Formula; Symmetry; Case; Method; Result
C24H18NPS; No. 2; under an applied pressure of 2 GPa; RS-DDH; calculated minimum direct band gap 4.624 eV
Hg3HfSe2Br6; P21/c; -; PET-MAD-S 1.6 (machine-learned potential); Debye temperature from elastic constants 127.3 K